- Rb3TeF (space group Pm-3m), As-for-Te substitution, sublattice concentration 1/7: r2SCAN net spin moment of the cell 1 μB, largest spin moment on one atom 0.776 μB
- RbMnCl2Br (space group I4/mcm), neutral Mn vacancy, 40-atom cell: r²SCAN+rVV10 net spin moment of the cell 3 μB, largest spin moment on one atom 4.500 μB